formula  space group  case  method  result
rhombohedral RbYS$_2$  #166  $\mathrm{V_{Rb}}$ defect, in the growth that favours it most  r²SCAN+rVV10 with HSE06 band edges  formation energy at the VBM for charge state +1 0.84 eV; formation energy at the VBM for charge state 0 1.18 eV; formation energy at the VBM for charge state -1 1.59 eV
orthorhombic BiCuPdS$_3$ (100) surface  #19  outermost layer Bi, subsurface Cu, half a layer of S, Bi, 2 Pd, Cu and 6 S, from the bulk band edges  r2SCAN  ionisation energy 3.69 eV